At the RPBE//rev-vdW-DF2 level, SiH(CH3)3* dissociation to Si(CH3)3* + H* on Si/Mo(110) with 10.7 Si atoms/nm² (simulation cell of 1.12 nm² in the surface plane) shows an energy of the transition state relative to the gas-phase reactant of 0.52 eV.